1. F-for-O substitution in amorphous In-Ga oxide with 1 In to every 5 Ga, O site originally coordinated by two Ga (1.84, 1.87 Å) and one In (2.09 Å), Fermi level at the CBM, referenced to ½F₂ and ½O₂: r2SCAN meta-GGA (remark: a learned potential made the glass; not checked against measurements; one site in one model; in a larger cell the conduction band may take its electrons) energy required to form the defect in charge state -1 0.64 eV
2. bare Si(100) in the p(2×2) buckled-dimer reconstruction, C atom (bonded to H, 2 C and Zr; one of 5 alike) of intact adsorbed ZrCp(NMe2)3, adsorbed at an areal density of 0.85/nm²: r2SCAN+rVV10 (remark: partly dissociated, with a bond stretched by over 18%) r(C-H) 1.08 Å, shortest C-C bond distance 1.41 Å, C-C bond length (max) 1.42 Å, r(C-Zr) 2.57 Å, Δz above the uppermost heavy atom of the adsorbate-free surface 4.3 Å